Compound  System  Theory  Remark  Result
Cl-terminated Si(100)-(2×1), one Cl per dimer atom  etch step (*Si)2(*SiCl)SiCl + Cl2(g) → (*Si)2SiCl2 + *SiCl2 (Cl2 breaking the Si-Si dimer bond), 1.18 nm² cell  ωB97M-V//r2SCAN+rVV10  not checked against measurements  ΔE_ads before reaction (negative if bound) -0.17 eV; reaction energy referenced to the separated reactants -1.82 eV
α-cristobalite SiO2(101) with a surface F concentration of 4.9 × 10¹⁴ atoms/cm²  etch step (*O)SiF3 + H(g) → *OH + SiF3(g) (H• breaking the last Si-O back bond, from the O side; once the site has reacted with 2 HF), 1.63 nm² cell  RPBE//r2SCAN+rVV10  not checked against measurements  ΔE_ads prior to reaction (< 0 when bound) 0.10 eV; ΔE (separated reactants → separated products) 0.24 eV; E(separated products) − E(separated reactants) at the best site found 0.09 eV; energy change on forming the adsorbed products from the separated reactants 0.33 eV